{"formula": "iPr-amd adsorbed on Cu(111)", "case": "iPr-amd: N,N'-diisopropylacetamidinate", "xc": "rev-vdW-DF2", "sum of net atomic Bader charges over the adsorbate [e]": -0.44, "Δφ on adsorption at 1.41 nm² per adsorbate [eV]": -0.89, "highest-frequency harmonic mode of the adsorbate [1/cm]": 3113}
{"formula": "BPSG oxide with atomic ratios B/Si = 3/14 and P/Si = 2/14 (simulation cell Si₂₈B₆P₄O₇₅)", "case": "one H2 molecule, at the diffusion bottleneck of one supercell, ring containing 5 Si, 3 B, 2 P and 10 O, centred 1.93 Å from the nearest atom of the undistorted network, closest approach H···O 2.23 Å", "xc": "PBE0-D3(BJ) on r2SCAN+rVV10 geometries", "remark": "not checked against measurements; the glass is a bond-switching model", "activation energy for permeation, from the gas phase to the top of the easiest path through the glass [eV]": 0.36, "bottleneck energy of the easiest diffusion path through the glass, relative to the most stable site [eV]": 0.53}
{"formula": "Si₀.₅Ge₀.₅(100)-(2×1) surface, each dimer atom capped by one H", "case": "etch step Cl2(g) → Cl (on a further Ge) + Cl (on a further Si), with the surface's Si-Ge parted (the first reaction of Cl2 near the Si-Ge dimer bond of (*Ge)2(*GeH)SiH), bonded neighbors of one Ge in the initial state: H (1.54 Å), Si (2.40 Å), Si (2.41 Å), Si (2.44 Å), lateral cell area 1.22 nm²", "xc": "r2SCAN+rVV10", "remark": "this method missed its lab check on barriers; another bond may react more easily; one random arrangement of the alloy", "Ea from the adsorbed state [eV]": 0.29, "TS energy relative to separated reactants [eV]": 0.03, "transition-state energy relative to the final state, ETS − EFS [eV]": 3.31, "overall activation energy, taken as the largest climb from any state to a later one [eV]": 0.29}
{"formula": "dissociative attachment process e + CHF₂ → F⁻ + CHF in the gas phase", "xc": "ωB97M-V//ωB97X-D3(BJ)", "remark": "not checked against measurements", "thermodynamic threshold (T = 0 K) [eV]": 1.45}